When an H atom (of a hydroxyl; nearest O at 0.987 and 1.99 Å; its O has Zn at 2.01 Å (which has 4 O), Zn at 2.02 Å (4 O), Zn at 2.03 Å (3 O)) at interstitial H (charge -1; as a hydroxyl; nearest metals Zn at 2.4 Å, Zn at 2.4 Å, Zn at 2.5 Å, Zn at 2.8 Å and In at 2.9 Å) in amorphous In-Ga-Zn oxide (In:Ga:Zn = 1:1:2) is calculated with DFT-r2SCAN (remark: such values missed their lab check, which had only other elements; a learned potential made the glass; it may ionize in a larger cell; metals trap two of the electrons, and in HSE06 such forms are almost never as stable as charge +1; includes a lasting rearrangement of the glass), the ²H C_Q is 0.233 MHz and the electric-field-gradient (EFG) asymmetry η is 0.03.

When an H atom (of a hydroxyl; nearest O at 0.995 and 1.65 Å; its O has Zn at 2.04 Å (which has 4 O), Zn at 2.12 Å (5 O), Zn at 2.34 Å (4 O)) at interstitial H (charge -1; as a hydroxyl; nearest metals Zn at 2.3 Å, Zn at 2.4 Å, Zn at 2.5 Å, Ga at 2.5 Å and Zn at 2.7 Å) in gallium zinc oxide (amorphous, 1 Ga per 5 Zn) is calculated with DFT-r2SCAN (remark: such values missed their lab check, which had only other elements; a learned potential made the glass; metals trap two of the electrons, and in HSE06 such forms are almost never as stable as charge +1; includes a lasting rearrangement of the glass), the ²H C_Q is 0.202 MHz and the electric-field-gradient (EFG) asymmetry η is 0.05.